According to DFT-PBEsol, a TiGeSi(110) slab in Fdd2 (film thickness 4.2 Å) has a surface energy of 1.56 J/m².